First-principles data

ordered Rb0.5K0.5Cl in #225, (110) slab, 8.1 Å thick film / OFR2 / ionization energy: 5.38 eV
Fr2PdBr6 in #225, (111) slab, 6.2 Å thick film / r²SCAN+D3(BJ)+SOC / ionization energy: 6.26 eV
HfO2 in #12, (100) slab, 7.7 Å thick film / PBEsol / ionization energy: 7.04 eV
ZnMoF6 in #148, (11-20) slab, 5.2 Å thick film / r²SCAN+rVV10 / ionization energy: 6.44 eV